Calculated properties

Calculations on the reaction O-H* + Ru(EtCp)2 → O-Ru(EtCp)* + EtCpH (Ru(EtCp)2 = bis(ethylcyclopentadienyl)ruthenium) at a full inhibitor layer of methanesulfonic acid (bound by MeSO3H + OH* → CH3SO3* + H2O; 0.7 per nm²) on methylated amorphous SiO2 (a model of SiOCH), with 2.8 Si-CH3 and 1.4 OH per nm² (1.45 nm² cell) with r²SCAN+rVV10 (remark: one patch of a glass that a learned potential made; the slab may have a lower form) yield a Bader charge of the reacting O atom at the transition state of -1.44 e, a Bader charge of the reacting H atom at the transition state of 0.42 e, a Bader charge of the reacting Ru atom at the transition state of 0.81 e and a Bader charge of the reacting C atom at the transition state of -0.18 e.